Calculated properties

| crystal | symmetry | case | theory | result |
|---|---|---|---|---|
| Sc2MnRh3 | Cmmm | - | LDA | magnetic moment 0.74 Bohr magnetons per atom |
| intermetallic WMoNi2 | P4/mmm | Fe substitutional on W (Fe_W), 1 in 8 | GGA-PBEsol | density of states N(E) averaged over approximately EF ± 0.4 eV 0.974 states/eV per atom; spin polarisation of the electronic states near the Fermi level -2.37 %; maximum local spin moment 2.208 μB |